DFT results

Task: estimate the PW91 result for PbMgSeTe in P3m1.
Answer: hole effective mass mh* harmonically averaged over directions 0.501 mₑ

Task: estimate the PBE result for rhombohedral zinc tin oxide ZnSnO₃ in R32 (-2.4% biaxial strain in the (0001) plane).
Answer: hole effective mass mh* harmonically averaged over directions 1.564 mₑ, strain energy 13.94 meV per atom and average in-plane normal stress (+ tensile, − compressive) -7.745 GPa

Task: estimate the PBEsol result for Bi2ScAlO6 in R3 (remark: doubtful).
Answer: hole effective mass mh* harmonically averaged over directions 1.706 mₑ

Q: What does r2SCAN+D3(BJ) give for InGa3S4 in P3m1?
A: The hole effective mass mh* harmonically averaged over directions is 0.456 mₑ.

Task: estimate the mBJ result for monoclinic Zn₂SiGeN₄ in Pc.
Answer: hole effective mass mh* harmonically averaged over directions 1.248 mₑ

Q: What does PBEsol give for kalsilite (KAlSiO4) in P63 (-2% biaxial strain in the (11-20) plane) (remark: doubtful)?
A: The hole effective mass mh* harmonically averaged over directions is 1.983 mₑ.

Q: What does RPBE give for monoclinic gold chromium oxide AuCrO₂ in C2/m?
A: The hole effective mass mh* harmonically averaged over directions is 0.787 mₑ and the largest single-site spin moment (m_max) is 2.607 μB.

Q: What does PBEsol give for trigonal copper scandium aluminum oxide Cu₂ScAlO₄ in P-3m1 (remark: doubtful)?
A: The hole effective mass mh* harmonically averaged over directions is 1.067 mₑ.